DFT results

Pt7Cu/4H-SiC(000-1) contact by r2SCAN meta-GGA => interface energy -0.68 J m-2